Calculated properties

[rev-vdW-DF2] scission of SiCl2F2* into SiClF2* and Cl* on the (011) face of PtSi terminated by Si (axes b < a < c) (remark: this method missed its lab check): E_TS − E_IS, with the adsorbed reactant as initial state = 0.48 eV, E_TS − E(gas-phase reactant) = 0.15 eV
[RPBE//rev-vdW-DF2] Mo(N(CH3)2)4* dissociation to Mo(CH3NCH2)(N(CH3)2)3* + H* on the Mo(110) slab with a pre-existing O adlayer of 4.6 atoms per nm², A = 1.75 nm²: E_TS − E_IS, with the adsorbed reactant as initial state = 0.55 eV, E_TS − E(gas-phase reactant) = 0.47 eV, change in apparent activation energy relative to the clean surface, both measured from the gas phase = 0.74 eV
[RPBE//rev-vdW-DF2] elementary step Ta(NH3)F2* → Ta(NH2)(HF)F* on the N termination of ε-TaN(10-11) (remark: only an estimate, as no saddle converged; further bonds break past the saddle): E_TS − E_IS, with the adsorbed reactant as initial state = 2.29 eV
[RPBE//rev-vdW-DF2] fragmentation of adsorbed Ta(CH3O)5 into Ta(CH3O)4 and CH3O adspecies on Si-terminated TaSi2(10-12) (remark: the reactant is unbound in this method, so this means little): E_TS − E_IS, with the adsorbed reactant as initial state = 0.03 eV
[r2SCAN+rVV10//rev-vdW-DF2] elementary step CH3CHO* + * → CH2CHO* + H* on Cu(111) (remark: the same calculation in rev-vdW-DF2 missed its lab check): E_TS − E_IS, with the adsorbed reactant as initial state = 0.78 eV, E_TS − E(gas-phase reactant) = 0.25 eV
[optB88-vdW//rev-vdW-DF2] reaction Ru(cymene)(chd)* → Ru(cymene)* + chd* on Ru(0001), chd: 1,3-cyclohexadiene, cymene: p-cymene (remark: the same calculation in rev-vdW-DF2 missed its lab check; the path may rise further; only an estimate, as no saddle converged): E_TS − E_IS, with the adsorbed reactant as initial state = 1.08 eV, E_TS − E(gas-phase reactant) = -0.68 eV
[r2SCAN+rVV10//rev-vdW-DF2] elementary step SiH2I2* → SiH2I* + I* on the Si-terminated (111) surface of CoSi2 at a preadsorbed Si coverage of 16.1 nm⁻², A = 1.12 nm² (remark: the same calculation in rev-vdW-DF2 missed its lab check on clean surfaces' barriers): E_TS − E_IS, with the adsorbed reactant as initial state = 0.37 eV, E_TS − E(separately adsorbed products) = 1.64 eV, E_TS − E(gas-phase reactant) = -0.15 eV, change in apparent activation energy relative to the clean surface, both measured from the gas phase = 0.14 eV
[rev-vdW-DF2] reaction ScCp3* → Sc(cyclo[CCHCHCHCH])Cp2* + H* on Al/Sc-terminated Al3Sc(111) (remark: this method missed its lab check; a lower path, on which other bonds change too, may exist): E_TS − E_IS, with the adsorbed reactant as initial state = 1.03 eV, E_TS − E(gas-phase reactant) = -0.44 eV
[optB88-vdW//rev-vdW-DF2] AlH3F(ads) → AlH3(ads) + F(ads) on IrAl(110) with mixed Al/Ir termination (remark: the same calculation in rev-vdW-DF2 missed its lab check): E_TS − E_IS, with the adsorbed reactant as initial state = 1.33 eV
[RPBE//rev-vdW-DF2] CH3CHCH* dissociation to CH3CCH* and H* on the Mo/N termination of β-Mo2N(001): E_TS − E_IS, with the adsorbed reactant as initial state = 0.35 eV
[optB88-vdW//rev-vdW-DF2] elementary step C2H5* + * → CH3CH* + H* on Pt(111) (remark: the same calculation in rev-vdW-DF2 missed its lab check): E_TS − E_IS, with the adsorbed reactant as initial state = 0.83 eV
[rev-vdW-DF2] reaction cyclo[CCCHCHCH]* → CCHCHCHC* on Sc/Si-terminated ScSi(010) (axes c < a < b) (remark: this method missed its lab check): E_TS − E_IS, with the adsorbed reactant as initial state = 1.00 eV
[RPBE//rev-vdW-DF2] MoO2* → MoO* + O* on the Si-terminated (10-11) surface of hexagonal MoSi2: E_TS − E_IS, with the adsorbed reactant as initial state = 0.92 eV
[r2SCAN+rVV10//rev-vdW-DF2] elementary step CCHCHCHCCH2CH2CO* + * → CCHCHCHCCHCH2CO* + H* on Rh(211) (remark: the same calculation in rev-vdW-DF2 missed its lab check; the slab's lower magnetic state isn't used): E_TS − E_IS, with the adsorbed reactant as initial state = 0.38 eV
[rev-vdW-DF2] C2H6(a) → C2H5(a) + H(a) on the (110) face of CsCl-prototype RuSi terminated by both Ru and Si (remark: this method missed its lab check): E_TS − E_IS, with the adsorbed reactant as initial state = 0.99 eV, E_TS − E(gas-phase reactant) = 0.74 eV
[RPBE//rev-vdW-DF2] reaction Si2* → 2 Si* on Ni-terminated δ-Ni2Si(100) (axes b < a < c) (remark: the saddle has no imaginary mode on a rigid slab): E_TS − E_IS, with the adsorbed reactant as initial state = 0.43 eV